{"compound": "IrMn₃Ta₂", "space_group": "R3̄m", "method": "DFT (r2SCAN)", "bulk elastic modulus [GPa]": 178}
{"compound": "Bi₂In₃O₈", "space_group": "Pm", "method": "DFT (r2SCAN)", "bulk elastic modulus [GPa]": 101}